Simulation summary

HSE06 predicts that monoclinic Fe₉Al₁₅O₃₂ [C2/m] (remark: not the ground state) has a largest atomic spin magnetic moment of 4.097 μ_B.

r²SCAN gives HgZn2SeTe2 [P3m1] a cell length a of 4.330 Å and a c lattice constant of 21.25 Å.